First-principles data

formula & symmetry & system & theory & remark & result \\
\hline
monoclinic hafnium(IV) oxide & P2_1/c, monoclinic & Si_Hf–V_O pair, on the O site with 3 Hf neighbours at a mean 2.08 Å, net spin 1 μB at charge -1 and 0 μB at charge -2 & hybrid DFT (HSE06) & such values missed their lab check & relaxation energy (charge -1, from the geometry of charge -2) 0.82 eV; Huang Rhys factor (charge -1, from the geometry of charge -2) 23; effective phonon energy (charge -1, along the -1/-2 configuration coordinate) 27 meV; relaxation energy (charge -2, from the geometry of charge -1) 0.74 eV; Huang Rhys factor (charge -2, from the geometry of charge -1) 21; effective phonon energy (charge -2, along the -1/-2 configuration coordinate) 26 meV \\
beta-carborundum & - & Mg_Si, net spin 2 μB at charge 0 and 1 μB at charge -1 & DD-r2SCAN & such values missed their lab check & relaxation energy (charge 0, from the geometry of charge -1) 0.34 eV; Huang Rhys factor (charge 0, from the geometry of charge -1) 4.9; effective phonon energy (charge 0, along the 0/-1 configuration coordinate) 61 meV; relaxation energy (charge -1, from the geometry of charge 0) 0.36 eV; Huang Rhys factor (charge -1, from the geometry of charge 0) 4.8; effective phonon energy (charge -1, along the 0/-1 configuration coordinate) 67 meV \\
wurtzite GaN & P63mc & Ca on Ga's site next to Mn on Ga's site, net spin 3 μB at charge 0 and 4 μB at charge -1 & DD-r2SCAN & such values missed their lab check & relaxation energy (charge 0, from the geometry of charge -1) 0.60 eV; Huang Rhys factor (charge 0, from the geometry of charge -1) 10; effective phonon energy (charge 0, along the 0/-1 configuration coordinate) 53 meV; relaxation energy (charge -1, from the geometry of charge 0) 0.71 eV; Huang Rhys factor (charge -1, from the geometry of charge 0) 12; effective phonon energy (charge -1, along the 0/-1 configuration coordinate) 53 meV \\